Calculated properties

triclinic ordered Sr₀.₅Ca₀.₅Sn₂O₅ (P1, no. 1) by r2SCAN -> average volume per atom 13.5 Å³/atom
trigonal Pt₃TaS₃Se₅ (P3m1, no. 156) by LDA -> density of states within about 0.4 eV of the Fermi energy 0.341 states/eV per atom
tetragonal Ag₃LiSc₄ (P4/mmm, no. 123) by r2SCAN -> bulk modulus 66 GPa
trigonal ZrNb₂S₄Te₂ (P3̄m1, no. 164) by r2SCAN+rVV10 -> ρ_calc 5.290 g/cm3, average nearest-neighbor distance ⟨d_NN⟩ 2.579 Å, a 3.574 Å, c 18.74 Å, mean Nb-site bond distance (CN = 3) 2.480 Å
rhombohedral WSc₆O₁₂ (R3̄, no. 148), -2% uniaxial strain parallel to [11̄00] by HSE06 -> c 8.775 Å, ρ_calc 4.995 g/cm3, average nearest-neighbor distance ⟨d_NN⟩ 1.988 Å, minimum first-shell distance around O 1.902 Å, first-shell O bond distance (max.) 2.224 Å, average transverse strain 0.669 % [experimental value: unstrained WSc6O12 (R-3): a = 9.21, c = 8.73 Å]
monoclinic NiLaBaSbO₆ (Cm, no. 8) by PBEsol -> E_form -2.23 eV per atom
tetragonal Ga₅NiMg (P4/mmm, no. 123) by SevenNet-0 (machine-learned potential) -> elastic stiffness c44 4.97 GPa, Hill-averaged Poisson ratio 0.428
La2PbI2 (R-3m) by evGW0@r2SCAN -> calculated energy gap 0.65 eV
rhombohedral Bi₄Ga₄CdSe (R3m, no. 160) by r2SCAN -> average volume per atom 31.5 Å³/atom
triclinic Mn₃As₂O₈ (P1̄, no. 2) by PBEsol (remark: not the ground state) -> E_form -1.32 eV per atom [experimental value: Mn3As2O8 (phase not stated): formation enthalpy -2366.3 kJ/mol (single crystal, 298.15 K)]
fcc iridium, +3% (110) biaxial strain, out-of-plane dimension fixed by MEAM (force field) -> energy relative to the unstrained structure 64.89 meV/atom, average in-plane stress (tensile positive) 22.54 GPa
orthorhombic Pd₆TaSc (Amm2, no. 38) by optPBE-vdW (remark: doubtful: it includes the strain energy of another functional's geometry) -> energy relative to the ordered P4/mmm structure -0.772 meV/atom
monoclinic NiMo₇ (P2/m, no. 10) by BEEF-vdW (remark: doubtful: it includes the strain energy of another functional's geometry) -> E_form 0.09 eV per atom
hexagonal PbTi₄C₂Se (P6̄m2, no. 187) by r2SCAN -> density of states within about 0.2 eV of the Fermi energy 0.452 states/eV per atom
SrMnP (P4/nmm), at 4.5 GPa by LDA -> average volume per atom 18.9 Å³/atom
rhombohedral W₂Ca₆N₆O (R3̄, no. 148), at a pressure of 9 GPa by HSE06 -> onset of the high-absorption region (α ≥ 10/μm) 2.453 eV, power reflection coefficient at 589 nm 23.14 %, optical constant n at 589 nm 2.854, extinction coefficient k at 589 nm 0.001, optical constant n at 193 nm 2.273, extinction coefficient k at 193 nm 1.406
monoclinic ordered NaSr₀.₅Ca₀.₅MgSiN₃ (C2, no. 5) by LDA (remark: doubtful: it includes the strain energy of another functional's geometry) -> E_form -1.35 eV per atom
tetragonal Ga₂IrHf₅ (I4/mmm, no. 139) by PBEsol (remark: without LO-TO splitting) -> highest Γ-point phonon frequency 204 cm^-1
tetragonal ordered Hf₀.₅Zr₀.₅O₂ (I4₁/a, no. 88), (001) biaxial strain, ε = +1% by LDA -> calculated direct band gap 4.087 eV
antiperovskite SnBa₃O, (001) biaxial strain, ε = -1.5% by r2SCAN -> energy relative to the unstrained structure 4.008 meV/atom, average in-plane stress (tensile positive) -1.363 GPa
LuMnOTe2 (C2/m) by r2SCAN -> density of states within about 0.2 eV of the Fermi energy 0.224 states/eV per atom, spin polarization near the Fermi level 65.32 %, maximum local spin moment 4.234 μB
trigonal Eu₂O₂S (P3̄m1, no. 164) by PBEsol -> average volume per atom 17.0 Å³/atom
monoclinic Ni₆PtCoSi₈ (Pm, no. 6) by PET-OMat-S (machine-learned potential) (remark: without LO-TO splitting) -> highest Γ-point phonon frequency 432 cm^-1
PdFe8Pt3 (P2/m) by r2SCAN -> E_form -0.19 eV per atom
monoclinic C₆H₈N₂O₂ (P2₁/c, no. 14), +2.4% (001) biaxial strain, out-of-plane dimension fixed by optB88-vdW -> hole conductivity effective mass (directional harmonic mean) 3.354 m₀
TaZn2 (Fd-3m) by PBEsol -> bulk modulus 172 GPa
tetragonal BeCa₃N₂O (P4/mmm, no. 123) by PBEsol -> E_form -1.61 eV per atom
cubic perovskite lanthanum aluminium oxide by GW (G0W0@PBE) -> calculated energy gap 4.74 eV [experimental value: LaAlO3 (perovskite, R-3c): band gap 5.6 eV]
triclinic C₂₈H₂₆Si₂ (P1̄, no. 2) by rVV10 (remark: doubtful: the cell isn't fully relaxed) -> CBM effective mass 3.23 m₀
orthorhombic CrVB₄ (Pmma, no. 51), cell parameters taken from VWB₄ by rVV10+SOC -> total magnetic moment per atom 0.25 Bohr magnetons per atom
monoclinic Au₅Cr (C2/m, no. 12) by PBEsol+DMFT -> largest paramagnetic-state d-shell local moment at long times 4.483 μB, maximum instantaneous local moment of a d shell 4.545 μB
monoclinic ordered Ba₀.₅Sr₀.₅Ga (P2/m, no. 10), P1̄ atomic arrangement with 56% mixed pairs by PBEsol (remark: doubtful: the cells may differ in a second way, such as a distortion that only some of them made, so their differences needn't come from the stated change) -> density of states within about 0.4 eV of the Fermi energy 0.773 states/eV per atom, energy relative to the ordered Cmcm structure -2.637 meV/atom